[r2SCAN+rVV10] Ba3CoO6 (space group C2/m): E_form = -2.11 eV per atom
[DFT-PBEsol] BaZnO2 (space group Cmcm): minimum optical phonon frequency ω_min at the Γ point (imaginary modes negative) = 75.35 1/cm, mean κ_lat (T = 300 K) = 4.133 W m-1 K-1, mean phonon thermal conductivity κph at 300 K, excluding phonon-isotope scattering = 4.155 W m-1 K-1
[rVV10] Pd5SnSe2 (space group I4/mmm), +3% biaxial strain in the (001) plane (remark: doubtful): E_strained − E_unstrained = 9.846 meV/atom
[DFT-PBEsol] ScRhZn4 (space group F-43m), -1.2% uniaxial strain along [001] (remark: without LO-TO splitting): highest Γ-point phonon frequency = 353 1/cm
[DFT-r2SCAN] SrAuZn (space group Imma): mean density of states in a window of roughly ±0.2 eV centred on EF = 0.572 states/eV per atom, ħω_p (directional average) = 5.572 eV, bulk resistivity × MFP, directional mean = 11.31 10⁻¹⁶ Ω m²
[DFT-PBEsol] Mg6AgGa2 (space group P-62m) (remark: without LO-TO splitting): highest Γ-point phonon frequency = 263 1/cm
[HISS+SOC] Pt5Zn (space group Cmmm): volume per atom = 14.7 Å³ per atom
[DFT-PBEsol] Mg3CdSSeTe2 (space group Cm): calculated lowest direct bandgap = 1.495 eV
[DFT-r2SCAN] In4P2AsSb (space group P3m1), -2% biaxial strain in the (0001) plane: out-of-plane strain normal to (0001) = 1.111 %
[PET-MAD-S 1.6 (machine-learned potential)] ordered In0.2Ga0.8As (space group Imm2): volume per atom = 23.9 Å³ per atom
[MACE-MPA-0 (machine-learned potential)] ordered Sn0.25Si0.25Ge0.5 (space group P-4m2), at 0.5 GPa: volume per atom = 24.8 Å³ per atom
[DFT (LDA)] TiRhBi (space group F-43m): E_form = -0.53 eV per atom